Calculated properties

[r2SCAN] ScGaAl2N4 (Cm): E_f = -1.4 eV/atom
[LAK] PbGe2Br6 (C2/m, No. 12) (remark: doubtful: it includes the strain energy of another functional's geometry): E_f = -0.9 eV/atom
[optB88-vdW] Y4FeRuNi2 (I4/mmm, No. 139) (remark: doubtful: it includes the strain energy of another functional's geometry): E_f = -0.3 eV/atom
[optB86b-vdW] Mg2Hg2Te3Se (Cm) (remark: doubtful: it includes the strain energy of another functional's geometry): E_f = -0.5 eV/atom
[optB88-vdW] PbCdSn2Se4 (Pmmm, No. 47): E_f = -0.5 eV/atom
[HSE06] TiIrGeSi (Cmmm) (remark: doubtful: it relaxed to a cell whose proportions differ from the given one's by over 8%): E_f = -0.4 eV/atom
[PET-OMAD-S (machine-learned potential)] BaCaCu2Ag2 (P-3m1, No. 164): E_f = -0.1 eV/atom
[r2SCAN] Pb2LaS3 (P-3m1, No. 164): E_f = -1.2 eV/atom
[PBEsol] HfZr2O6 (P-31m, No. 162): E_f = -3.4 eV/atom
[BEEF-vdW] PbFe2I6 (C2/m) (remark: doubtful: it includes the strain energy of another functional's geometry): E_f = -0.5 eV/atom [experimental value: PbFe2I6 (phase not stated): formation enthalpy = -425.1 kJ/mol]
[rev-vdW-DF2] ZnInGa (P4/nmm, No. 129): E_f = 0.0 eV/atom
[rVV10] SeP2O6F2 (P-3, No. 147): E_f = -1.8 eV/atom